Computed values

According to r²SCAN, a Ga atom (bonded to 4 O; 3.97 Å from the defect) at interstitial H (charge -1; as a hydroxyl; nearest metals Ga at 2.4 Å, Zn at 2.5 Å, Zn at 3.1 Å, Ga at 3.1 Å and Zn at 3.2 Å) in amorphous Ga-Zn oxide (Ga:Zn = 2:1) (remark: not checked against measurements; a learned potential made the glass; it may ionize in a larger cell; metals trap two of the electrons; without the cell's charged background, about 0.2 eV higher per unit of positive charge; with the core hole its sign may differ) has an initial-state Ga 1s core-level shift (CLS) from the mean Ga binding energy in the defect-free film of 0.25 eV and a defect-induced initial-state shift in the Ga 1s binding energy of the same atom of -0.16 eV.
According to r²SCAN+rVV10, the reaction Si-O + CH3OH → Si-OCH3 + H-O of one molecule with one Si-O bond in PSG with a cation fraction P/(P + Si) of 1/9 (model Si32P4O74) (at one 1.63 Å bond picked for a low transition state and for a low product, with the attacked Si bonded to 4 O, and the leaving O to 2 Si at an angle of 126° to the bond, in the product) (remark: the glass is a bond-switching model) has a q_Bader(attacked Si) of 3.26 e, a Bader effective charge of the departing O atom of -1.48 e, a Bader charge of the molecule-derived O of -1.39 e and a transferred-H Bader charge of 0.67 e.
According to HISS, a P self-interstitial (P_i) in zincblende InP [F-43m, No. 216] (net spin 0 μB at charge +1 and 1 μB at charge 0) (remark: a lower electronic state was found; such values missed their lab check) has an E_rel (q = +1, from the q = 0 geometry) of 0.85 eV.
According to HSE06-D3(BJ)//r²SCAN+rVV10, the etch step CHF3(g) → CHF2 (on 1 Ge) + F (on 1 Si) (CHF3 breaking its C-F bond) on bare Si0.5Ge0.5(100), with buckled dimers (p(2×2)) (1.22 nm² cell) (remark: its k-points omit Γ, so the gap may be too wide; one random arrangement of the alloy) has a computed HOMO–LUMO gap of the thin slab before the step, including surface states of 0.92 eV, a HOMO level of the slab before the etch step (E_vac = 0) of -5.43 eV, a slab conduction band minimum (CBM) including surface states, relative to vacuum, before reaction of -4.51 eV, a computed E_gap (thin slab, incl. surface states, TS) of 0.98 eV and a computed thin-slab band gap including surface states with the products adsorbed of 0.82 eV.
According to CCSD(T)//ωB97X-D3(BJ), the gas-phase proton-transfer reaction ScBr3 + CH3SH → Sc(CH3S)Br2 + HBr (remark: the same calculation in ωB97M-V missed its lab check on transition metals' reaction enthalpies) has a ΔH_rxn at 298 K of 70.3 kJ mol⁻¹.
According to rev-vdW-DF2, the band of the O-H stretch of hydrogen-bonded OH bonded to Si (one mode per cell) at the reacting site before the step O-HfCl3* + NH3 → O-HfCl2(NH2)* + HCl (earlier: HfCl4 binds at O-H and loses Cl as HCl) on (101)-oriented alpha-cristobalite SiO2 with 4.9 Q3 Si-OH surface sites per nm² (1.6 nm² cell) has an average bond length for the stretching mode of 0.981 Å.
According to rev-vdW-DF2, the CHCHCCHO* + O* → CHCHCCO* + OH* step on the (100) surface of Rh (remark: this method missed its lab check) has an activation energy relative to the separately adsorbed reactants of 1.55 eV.
According to rev-vdW-DF2, the reaction HN(CH3)2* → N(CH3)2* + H* on Al/Cu-terminated θ-CuAl2(101) has a N-H bond length in the transition state (breaking bond) of 1.60 Å, an imaginary frequency of the transition state (magnitude, rigid slab) of 810 cm^-1, a q_ads(TS), net Bader charge of -0.59 e and a zero-point energy contribution to the forward activation barrier of -0.25 eV.
At the r²SCAN on r²SCAN+rVV10 geometries level, a C atom (in C5HF6O2; bonded to 3 F and C; C-F 1.33 to 1.37 Å, C-C 1.54 Å) of reacted hexafluoroacetylacetone (enol) (split into C5HF6O2 (on In) and H (on O)) on hydroxylated bixbyite In2O3(111), with 3.4 bridging OH per nm² (coverage 0.56 per nm²) (remark: other products may be lower; less sure, as electrons probably drifted into a level that the hole pulls down) shows a QTAIM charge of C in the presence of the core hole, including the hole's charge of 0.88 e and a Bader electrons gained by the adsorbate upon core-hole creation (overestimates the charge transfer) of 0.18.
According to PBEsol ΔSCF on r²SCAN+rVV10 geometries, an O atom (bonded to 2 Si of the surface) of reacted MoOCl4 (split into Cl4Mo (on H) and O (on Si)) on H-covered Si(100)-p(2×1) with all dimers doubly occupied (one H per dimer Si) (coverage 0.85 per nm²) (remark: its lab check passed, but had no case like this; other products may be lower) has a binding energy Eb of the oxygen 1s level with respect to the vacuum level of the surface without adsorbates (calibrated to one measured line) of 536.07 eV.
At the RPBE//rev-vdW-DF2 level, the reaction cyclo[CH(SiH)CHCHCHCH]* → cyclo[CH(Si)CHCHCHCH]* + H* on Si/Ti-terminated Ti5Si3(0001) (remark: the program warned about an electronic state; the barrier may be too low, as DFT didn't follow the whole path; the barrier may be far too high, as the path may not begin at the reactant's lowest pose) shows a transition-state energy relative to the adsorbed reactant of 0.60 eV.
According to GGA-PBEsol, F at the Σ5 (210)/[001] symmetric tilt GB in body-centred cubic Mo (one solute atom per 0.89 nm²) (remark: only its sign in r2SCAN was checked against measurements) has a change in ideal work of separation per segregant atom, Rice-Wang thermodynamic model, segregant remaining at its as-fractured site (negative if embrittling) of -3.23 eV.
At the ωB97X-D3(BJ) level, the reaction of VOCl3 with SiH2Cl2 to form VO(SiHCl2)Cl2 and HCl in the gas phase (remark: a species has a lower, rearranged form) shows an entropy change of the reaction at 298 K and 1 bar of -2.4 J/(mol K) and a ΔZPE_rxn of -6.8 kJ mol⁻¹.
According to LAK on r²SCAN geometries, Si-substituted AlP (F-43m, 1.56% Si occupancy on the Al site, 3.8×10²⁰ cm⁻³) (periodic array of neutral dopants, at the undoped r2SCAN lattice, no spin-orbit coupling) (remark: not checked against measurements) has a band velocity at EF normalised to the undoped value after correction for band folding by the dopant array of 0.96, a Bloch spectral weight of the unfolded band at the Fermi level EF of 92 %, a Si-derived fraction of the band at the Fermi level EF of 4.7 % and a replaced-atom character of the undoped band at the Fermi surface of 0.9 %.
According to HSE06 on r²SCAN geometries, MgZnO2 (Pmc21) with 12.5% of the Mg sites occupied by Al (2.6×10²¹ cm⁻³) (ordered alloy, periodic array of neutral dopants, at the undoped r2SCAN lattice, no spin-orbit coupling) (remark: this method missed its lab check) has a computed Δ(EC − EV) of the pristine host with the same density n of jellium-compensated electrons of -0.304 eV, an optical gap widening in a charged cell of the undoped host with as many extra electrons and a uniform positive background of 1.417 eV, an electron optical mass in the jellium-doped pure host at equal carrier density of 0.547 m₀ and a Drude plasma frequency of the pristine host with the same electron concentration and a uniform compensating background of 2.58 eV.
According to B3LYP-D4/C-PCM, the second transition state in the aqueous cleavage of the Sn-O bond of SnF3-OSi(OH)3 (a cluster model of a silicate of Sn) by HF2⁻ (3 further explicit waters, etchant at 1 mol/L, a path on which the metal first binds the new group; at this point: Sn-F forms and H transfer) has a r(Sn–O_leaving) of 1.960 Å, an unsigned wavenumber of the imaginary mode of 63 cm^-1, a bond-forming Sn–F distance of 3.244 Å and a ∠(forming bond, bond to LG) of 73 degrees.
At the r²SCAN+rVV10 level, Zn-site Ni (NiZn) in tetragonal ordered Mg0.5Zn0.5Se [P-4m2, No. 115] (an ordered alloy) shows a number of unpaired electrons in the +1 charge state of 3, a number of unpaired electrons in the 0 charge state of 2, a number of unpaired electrons in the -1 charge state of 1, an on-site magnetic moment of Ni in the +1 charge state, integrated over the PAW sphere of 1.52 μ_B, an on-site magnetic moment of Ni in the 0 charge state, integrated over the PAW sphere of 1.47 μ_B and an on-site magnetic moment of Ni in the -1 charge state, integrated over the PAW sphere of 0.92 μ_B.
At the PBEsol on HSE06 geometries level, the Be-vacancy pair (BeGa–VN) in alpha-GaN (charge +1, spin 1/2, about C3v symmetry, nucleus: N with 4 Ga at 1.90 to 1.98 Å, 1.9 Å from the atom with the most spin, mean of 6 alike) (remark: this charge is never the stable one) shows an isotropic ¹⁴N hfcc of 4.46 MHz, a nitrogen-14 anisotropic hyperfine parameter (A∥ − a)/2 of 1.23 MHz, a ¹⁴N nuclear quadrupole coupling constant of 0.59 MHz and a net unpaired spin inside the atomic Voronoi polyhedron of 0.025 electrons.
According to HSE06 ΔSCF on r²SCAN geometries, the C-vacancy pair (CAs–VAs) in zincblende AlAs (charge 0, atom: C with 4 Al at 1.95 to 2.04 Å, part of the defect) (remark: such values missed their lab check; one k-point can split like atoms by about 0.3 eV) has a C 1s core-level binding energy shift relative to substitutional C on the As site in charge state -1 of 0.45 eV.
According to HSE, the N-Sb pair (NO–SbSn) in tetragonal rutile SnO2 (charge +1, spin 1/2, about Cs symmetry, nucleus: Sn with 5 O at 2.04 to 2.13 Å and 1 N at 2.14 Å, 2.14 Å from the atom with the most spin) (remark: the isotropic part lacks core polarization) has an A(¹¹⁹Sn) principal value (smallest in magnitude) of 299 MHz, a ¹¹⁹Sn hyperfine A-tensor eigenvalue with the second-largest absolute value of 301 MHz and a largest-magnitude ¹¹⁹Sn A-tensor principal component of 329 MHz.
According to r²SCAN, an ordered alloy formed by replacing 1 out of every 8 N atoms with Te in Al1 N1 [P63mc, No. 186] (wurtzite structure, neutral Al8N7Te cell of symmetry P3m1, in tension along [0001], other stresses relaxed) has a separation of the aluminum–nitrogen neighbours most extended by the load at 8.8% applied tensile strain of 2.363 Å.
At the HISS + transition-state theory with a kT/h prefactor level, an interfacial O vacancy in the SiO2/Si(001) model 2 (1.4 Å into the Si from interface 1, total charge 0, reaction: Si-Si + HCl → Si-Cl + H-Si) (remark: one path at one site in one model; may include a change elsewhere in the stack; not checked against measurements) shows a log10 of the ZPE-corrected forward rate constant in s⁻¹ at 125 °C of -6.9, a log10 of the ZPE-corrected forward rate constant in s⁻¹ at 400 °C of 1.4, a log10 of the reverse-reaction rate per second with zero-point vibrational energy correction, 125 °C of -6.6 and a log10 of the reverse-reaction rate per second with zero-point vibrational energy correction, 400 °C of 1.6.
According to r²SCAN+rVV10//rev-vdW-DF2, CH3I* on Al-terminated Ni2Al3(10-11) (remark: the same calculation in rev-vdW-DF2 missed its lab check on binding energies) has a Gibbs free energy change on adsorption (harmonic) at 200 °C and 10 Pa of 0.41 eV, a Gibbs free energy change on adsorption (harmonic) at 300 °C and 10 Pa of 0.62 eV and a Gibbs free energy change on adsorption (harmonic) at 400 °C and 10 Pa of 0.83 eV.
According to BEEF-vdW on rev-vdW-DF2 geometries, an ordered monolayer of the sulfonic acid C4H10O3S (R-SO3H → RSO3* + H*, R = butyl, H* on a surface anion) on pristine (1-102) face of the α polymorph of Al2O3 (4.11 molecules per nm², 1 per cell) (remark: not checked against measurements) has a reaction energy per molecule relative to the uncoated surface and gas-phase molecules (negative = favorable) of -3.20 eV.